DFT results

1. ThCr2Si2-type Ir2YSi2, neutral yttrium vacancy, 25 atoms/cell: DFT (r2SCAN) average outward movement of the atoms coordinating the defect site -0.002 Å, greatest distance moved by any host atom 0.046 Å
2. Ga2NP (P3m1), neutral nitrogen vacancy, 36 atoms/cell: DFT (PBEsol) average outward movement of the atoms coordinating the defect site -0.084 Å, greatest distance moved by any host atom 0.825 Å
3. Ge2SbAsTe5 (P3m1), neutral Te vacancy (next to 3 As and 3 Ge), 36-atom cell: rev-vdW-DF2 average outward movement of the atoms coordinating the defect site -0.035 Å, greatest distance moved by any host atom 0.199 Å
4. Ga4SbAs3 (P3m1), neutral antimony vacancy, 32 atoms/cell: DFT (PBEsol) average outward movement of the atoms coordinating the defect site -0.161 Å, greatest distance moved by any host atom 0.543 Å
5. GaAlN2 (Cm), neutral Ga-on-Al antisite (site 1 of 3), 24-atom cell: DFT (PBEsol) average outward movement of the atoms coordinating the defect site 0.042 Å, greatest distance moved by any host atom 0.048 Å
6. TiZrBa2O6 (Fm-3m), neutral oxygen vacancy, 30 atoms/cell: DFT (PBEsol) average outward movement of the atoms coordinating the defect site 0.075 Å, greatest distance moved by any host atom 0.092 Å
7. WNbSe3Te (P3m1), neutral tellurium vacancy, 24 atoms/cell: rev-vdW-DF2 average outward movement of the atoms coordinating the defect site -0.119 Å, greatest distance moved by any host atom 0.152 Å
8. AlGa2InO6 (Cm), neutral aluminum-on-gallium antisite defect (4-fold site), 30 atoms/cell: DFT (PBE) average outward movement of the atoms coordinating the defect site -0.077 Å, greatest distance moved by any host atom 0.089 Å
9. AlYO3 (R32), neutral oxygen vacancy (next to 2 Al and 2 Y), 40 atoms/cell: DFT (PBE) average outward movement of the atoms coordinating the defect site -0.060 Å, greatest distance moved by any host atom 0.134 Å
10. MoWTe2SSe (P1), neutral selenium-on-sulfur antisite defect (site 1 of 2), 24 atoms/cell: r2SCAN+D3(BJ) average outward movement of the atoms coordinating the defect site 0.028 Å, greatest distance moved by any host atom 0.031 Å
11. Mo2Se3Te (P3m1), neutral selenium vacancy (site 3 of 3), 24 atoms/cell: PBE+D3(BJ) average outward movement of the atoms coordinating the defect site -0.036 Å, greatest distance moved by any host atom 0.046 Å
12. Pb2SSe (R-3m), neutral lead vacancy, 28 atoms/cell: DFT (PBE) average outward movement of the atoms coordinating the defect site 0.142 Å, greatest distance moved by any host atom 0.209 Å
13. SnGe3Si2N8 (Pm), neutral Si vacancy (site 1 of 2), 28-atom cell: DFT (PBE) average outward movement of the atoms coordinating the defect site 0.010 Å, greatest distance moved by any host atom 0.326 Å
14. Ga3In3As5Sb (P3m1), neutral antimony-on-gallium antisite defect (site 1 of 3), 48 atoms/cell: DFT (r2SCAN) average outward movement of the atoms coordinating the defect site 0.203 Å, greatest distance moved by any host atom 0.261 Å
15. Al3As2Sb (P3m1), neutral Sb vacancy (site 2 of 2), 36-atom cell: DFT (PBE) average outward movement of the atoms coordinating the defect site -0.235 Å, greatest distance moved by any host atom 0.630 Å
16. AlGa2InAs4 (R3m), neutral indium vacancy, 32 atoms/cell: DFT (PBE) average outward movement of the atoms coordinating the defect site -0.321 Å, greatest distance moved by any host atom 0.391 Å
17. Al2Mo3TiC2 (P3m1), neutral titanium vacancy, 32 atoms/cell: DFT (PBEsol) average outward movement of the atoms coordinating the defect site -0.025 Å, greatest distance moved by any host atom 0.106 Å
18. CaNa4CS (P-6m2), neutral carbon-on-sulfur antisite defect, 28 atoms/cell: DFT (PBEsol) average outward movement of the atoms coordinating the defect site -0.095 Å, greatest distance moved by any host atom 0.133 Å
19. KCsF2 (P4/mmm), neutral potassium vacancy, 32 atoms/cell: DFT (PBEsol) average outward movement of the atoms coordinating the defect site 0.314 Å, greatest distance moved by any host atom 0.331 Å
20. VZrSe4 (Pc), neutral selenium vacancy (site 4 of 4), 24 atoms/cell: DFT (PBEsol) average outward movement of the atoms coordinating the defect site 0.200 Å, greatest distance moved by any host atom 0.292 Å
21. Hf2ZrNbO8 (Amm2), neutral O vacancy (site 5 of 6), 24-atom cell: DFT (PBEsol) average outward movement of the atoms coordinating the defect site -0.055 Å, greatest distance moved by any host atom 0.384 Å
22. CoFeB (Ima2), neutral cobalt-on-iron antisite defect, 24-atom supercell at +1.5% (001) epitaxial strain, {100} in tetragonal indexing: DFT (PBEsol) average outward movement of the atoms coordinating the defect site -0.002 Å, greatest distance moved by any host atom 0.018 Å
23. Zn4Mg3O7 (R3m), neutral oxygen vacancy (site 1 of 7), 42 atoms/cell: DFT (PBE) average outward movement of the atoms coordinating the defect site -0.124 Å, greatest distance moved by any host atom 0.172 Å
24. Sn2Ge3SiN8 (C2), neutral silicon-on-germanium antisite defect (site 2 of 2), 28 atoms/cell: DFT (PBE) average outward movement of the atoms coordinating the defect site -0.101 Å, greatest distance moved by any host atom 0.116 Å
25. Ta2Si (I4/mcm), neutral tantalum vacancy, 24 atoms/cell: DFT (LDA) average outward movement of the atoms coordinating the defect site -0.021 Å, greatest distance moved by any host atom 0.174 Å
26. AgBaAs (P63/mmc), neutral silver vacancy, 24 atoms/cell: DFT (r2SCAN) average outward movement of the atoms coordinating the defect site 0.020 Å, greatest distance moved by any host atom 0.092 Å
27. Hg3Mg2STe4 (Cm), neutral sulfur-on-tellurium antisite defect (site 2 of 4), 30 atoms/cell: DFT (PBE) average outward movement of the atoms coordinating the defect site -0.218 Å, greatest distance moved by any host atom 0.364 Å
28. CaGa2Sb2 (R-3m), neutral Ca vacancy, 35-atom cell: DFT (r2SCAN) average outward movement of the atoms coordinating the defect site -0.035 Å, greatest distance moved by any host atom 0.077 Å
29. FeB-type HfSi, neutral silicon vacancy, 32 atoms/cell: DFT (PBEsol) average outward movement of the atoms coordinating the defect site -0.028 Å, greatest distance moved by any host atom 0.109 Å
30. Nb2W2S3Se5 (P3m1), neutral Se-on-S antisite (site 3 of 3), 36-atom cell: PBE+D3(BJ) average outward movement of the atoms coordinating the defect site 0.043 Å, greatest distance moved by any host atom 0.050 Å
31. MoSi2C3 (P3m1), neutral C vacancy (site 2 of 6), 48-atom cell: DFT (PBE) average outward movement of the atoms coordinating the defect site 0.080 Å, greatest distance moved by any host atom 0.124 Å
32. MoWSe2Te2 (P-6m2), neutral tellurium-on-tungsten antisite defect, 24 atoms/cell: rev-vdW-DF2 average outward movement of the atoms coordinating the defect site 0.161 Å, greatest distance moved by any host atom 0.234 Å